First-principles data

Zn3Ir3Co2 (Pmmn) (2 + 2 superlattice) was studied in DFT (r2SCAN), where its mean density of states in a window of roughly ±0.4 eV centred on E$_F$ equals 0.622 states/eV per atom, its spin polarization near E$_F$ equals -11.63 % and its largest single-site spin moment (m$_{max}$) equals 1.767 μB.